Computed values

formula  symmetry  method  real part of the dielectric function at 633 nm  imaginary part of the dielectric function at 633 nm
Y8AgGe3Te4  R-3m  r²SCAN+rVV10  6.2  10